one Mo adatom on free-standing monolayer h-BN with a four-atom hole (one N and its three neighbours) whose 6 rim atoms are replaced by O / RPBE on r²SCAN+rVV10 geometries (remark: the same calculation in r2SCAN+rVV10 missed its lab check; the top is a crossing of two electronic states) / ETS − E_free atom for penetration through the sheet 1.48 eV / energy difference between the penetration transition state and an adatom on the pristine sheet, positive if the transition state is higher 1.36 eV